First-principles data

## m-Hf₀.₅Zr₀.₅O₂ (010) slab in vacuum (P21/c, 5 cation layers), alternating Hf and Zr planes, bare surfaces
one-shot HSE06 on r²SCAN+rVV10 orbitals and geometries results
remark: not checked against measurements; the k-mesh can miss a band edge
ionisation energy (mean of both faces): 8.86 eV
electron affinity (mean of both faces): 3.97 eV

## free-standing (011̄1) film of hexagonal La₂O₃, space group P-3m1, 6 cation layers thick, 1 exchanges of one O for 2 Cl on each face per 55 Å² cell, 2×1 supercell, hkl referred to 3.9 × 3.9 × 6.1 Å
r²SCAN+rVV10 results
remark: the same calculation in HSE06 missed its lab check; the k-mesh can miss a band edge
ionisation energy (from the bulk band edge, mean of both faces): 7.40 eV

## m-Hf₀.₅Zr₀.₅O₂ (1̄11) slab in vacuum (P21/c, 6 cation layers), Hf and Zr in alternate planes, bare, doped with 1 Ce for Hf per 44 Å² cell, dopants in the second cation layer
one-shot HSE06 on r²SCAN+rVV10 orbitals and geometries results
remark: not checked against measurements; the k-mesh can miss a band edge
ionisation energy (face near the dopants): 7.53 eV
ionisation energy (far face): 7.59 eV
electron affinity (face near the dopants): 2.95 eV
electron affinity (far face): 3.01 eV
theoretical band gap (counting any surface states): 4.58 eV

## m-ZrO₂ (001) slab in vacuum (P21/c, 6 cation layers), 2×1 cell with bare faces: 2 Ga substituted for Zr, 1 V_O, 54 Å² cell, dopant layer = 2nd cation layer from the surface
r²SCAN+rVV10 results
remark: not checked against measurements; the doped film is only metastable; the k-mesh can miss a band edge
ionisation energy (face near the dopants): 8.13 eV
ionisation energy (far face): 7.79 eV
electron affinity (face near the dopants): 4.09 eV
electron affinity (far face): 3.75 eV
theoretical band gap (counting any surface states): 4.04 eV

## freestanding ZrO₂ membrane with (110) faces and 6 cation layers, derived from the tetragonal P42/nmc polymorph, top and bottom surfaces each with 1 HCl added per 26 Å², Miller indices of the 3.6 × 3.6 × 5.2 Å cell
r²SCAN+rVV10 results
remark: not checked against measurements; it may have no barrier to the lower form; sensitive to the arrangement of H; only metastable; the k-mesh can miss a band edge
ionisation energy (face with the higher vacuum level): 7.23 eV
ionisation energy (face with the lower vacuum level): 7.10 eV
electron affinity (face with the higher vacuum level): 3.34 eV
electron affinity (face with the lower vacuum level): 3.21 eV
theoretical band gap (counting any surface states): 3.89 eV

## m-ZrO₂ (1̄11) slab in vacuum (P21/c, 6 cation layers), Ba-doped at the slab center, 1 Ba on Zr sites and 1 oxygen vacancy per 44 Å², unpassivated
r²SCAN+rVV10 results
remark: not checked against measurements; the k-mesh can miss a band edge
ionisation energy (face with the higher vacuum level): 6.87 eV
ionisation energy (face with the lower vacuum level): 6.62 eV
electron affinity (face with the higher vacuum level): 3.16 eV
electron affinity (face with the lower vacuum level): 2.91 eV
theoretical band gap (counting any surface states): 3.71 eV

## a free-standing (001) film of 6 cation layers cut from polar orthorhombic (Pca21) ZrO2, polar axis c, 1×2 cell, with 2 × (OH⁻ added on the positive face and H⁺ added on the negative face), doped with 1 Zn for Zr and 1 O vacancy per 53 Å² cell, dopants in the outermost cation layer at the polarization's negative face
r²SCAN+rVV10 results
remark: not checked against measurements; sensitive to the arrangement of H; the k-mesh can miss a band edge
ionisation energy (polarization's positive face): 6.46 eV
ionisation energy (polarization's negative face): 6.45 eV
electron affinity (polarization's positive face): 2.67 eV
electron affinity (polarization's negative face): 2.67 eV
theoretical band gap (counting any surface states): 3.79 eV

## freestanding HfO₂ membrane with (110) faces and 8 cation layers, derived from the tetragonal P42/nmc polymorph, indexing cell: 3.6 × 3.6 × 5.2 Å, adsorbates: none
one-shot HSE06 on r²SCAN+rVV10 orbitals and geometries results
remark: not checked against measurements; it may have no barrier to the lower form; only metastable; the k-mesh can miss a band edge
ionisation energy (face with the higher vacuum level): 8.31 eV
ionisation energy (face with the lower vacuum level): 8.23 eV
electron affinity (face with the higher vacuum level): 2.96 eV
electron affinity (face with the lower vacuum level): 2.89 eV

## m-ZrO₂ (111) slab in vacuum (P21/c, 6 cation layers), bare surfaces, 1 La_Zr paired with 1 H_i per 49 Å² of cell area, dopants in the cation layer just below the surface
one-shot HSE06 on r²SCAN+rVV10 orbitals and geometries results
remark: not checked against measurements; the k-mesh can miss a band edge
ionisation energy (face near the dopants): 7.40 eV
ionisation energy (far face): 7.37 eV
electron affinity (face near the dopants): 2.46 eV
electron affinity (far face): 2.44 eV
theoretical band gap (counting any surface states): 4.94 eV

## unsupported w-GaN(101̄0) film (P6_3mc, 6 cation layers), 2×1 cell, bare, 1 Sc_Ga per 33 Å² cell, dopants in the second cation layer
r²SCAN+rVV10 results
remark: not checked against measurements; the k-mesh can miss a band edge
ionisation energy (face near the dopants): 5.72 eV
ionisation energy (far face): 5.94 eV
electron affinity (face near the dopants): 3.71 eV
electron affinity (far face): 3.93 eV
theoretical band gap (counting any surface states): 2.00 eV

## free-standing (100) slab of polar orthorhombic (Pca21) HfO₂ with 6 cation layers, polar axis along c, 1×2 cell, no passivation, 1 Hf replaced by La and 1 O replaced by F per 51 Å² cell, dopants in the first cation layer
r²SCAN+rVV10 results
remark: not checked against measurements; the doped film is only metastable; the k-mesh can miss a band edge
ionisation energy (face near the dopants): 6.66 eV
ionisation energy (far face): 7.67 eV
electron affinity (face near the dopants): 2.36 eV
electron affinity (far face): 3.37 eV
theoretical band gap (counting any surface states): 4.30 eV

## m-ZrO₂ (111) slab in vacuum (P21/c, 6 cation layers), bare, doped with 1 Al for Zr and 1 interstitial H per 49 Å² cell, dopants in the middle layers
r²SCAN+rVV10 results
remark: not checked against measurements; the k-mesh can miss a band edge
ionisation energy (face with the higher vacuum level): 7.09 eV
ionisation energy (face with the lower vacuum level): 6.92 eV
electron affinity (face with the higher vacuum level): 3.03 eV
electron affinity (face with the lower vacuum level): 2.85 eV
theoretical band gap (counting any surface states): 4.06 eV

## a free-standing (100) film of 6 cation layers cut from rutile (P42/mnm) SnO2, 2×1 cell, with 2 × (O replaced by 2 F) on each face per 30 Å² cell
r²SCAN+rVV10 results
remark: the same calculation in HSE06 missed its lab check; the k-mesh can miss a band edge
ionisation energy (from the bulk band edge, mean of both faces): 9.81 eV

## free-standing (010) slab of polar orthorhombic (Pca21) Hf₀.₅Zr₀.₅O₂ with 6 cation layers, spontaneous polarization along c, alternate-plane Hf/Zr ordering, 2×1 surface cell, unterminated, 2 Y_Hf and 1 V_O in a 53 Å² cell, dopants in the central cation layers
one-shot HSE06 on r²SCAN+rVV10 orbitals and geometries results
remark: not checked against measurements; the k-mesh can miss a band edge
ionisation energy (face with the higher vacuum level): 8.85 eV
ionisation energy (face with the lower vacuum level): 8.71 eV
electron affinity (face with the higher vacuum level): 4.02 eV
electron affinity (face with the lower vacuum level): 3.88 eV
theoretical band gap (counting any surface states): 4.82 eV

## a free-standing (101) film of 6 cation layers cut from tetragonal (P42/nmc) ZrO2, indexed on a 3.6 × 3.6 × 5.2 Å cell, bare, doped with 1 Mg for Zr and 1 O vacancy per 45 Å² cell, dopants in the outermost cation layer
r²SCAN+rVV10 results
remark: not checked against measurements; the k-mesh can miss a band edge
ionisation energy (face near the dopants): 6.50 eV
ionisation energy (far face): 6.72 eV
electron affinity (face near the dopants): 2.67 eV
electron affinity (far face): 2.89 eV
theoretical band gap (counting any surface states): 3.83 eV

## a free-standing (111) film of 6 cation layers cut from monoclinic (P21/c) Hf0.5Zr0.5O2, Hf and Zr in alternate planes, bare, doped with 1 La for Hf and 1 interstitial H per 49 Å² cell, dopants in the outermost cation layer
r²SCAN+rVV10 results
remark: not checked against measurements; the k-mesh can miss a band edge
ionisation energy (face near the dopants): 6.18 eV
ionisation energy (far face): 7.18 eV
electron affinity (face near the dopants): 1.88 eV
electron affinity (far face): 2.88 eV
theoretical band gap (counting any surface states): 4.30 eV

## unsupported w-ZnO(0001) film (P6_3mc, 7 cation layers), 2×2 cell, 2 OH⁻ on the positive face and 2 H⁺ on the negative face, 1 Ca substituting Zn per 36 Å² cell, dopants in the outermost cation layer of the negative face
r²SCAN+rVV10 results
remark: not checked against measurements; sensitive to the arrangement of H; the k-mesh can miss a band edge
ionisation energy (polarization's positive face): 4.26 eV
ionisation energy (polarization's negative face): 4.64 eV
electron affinity (polarization's positive face): 2.99 eV
electron affinity (polarization's negative face): 3.37 eV
theoretical band gap (counting any surface states): 1.26 eV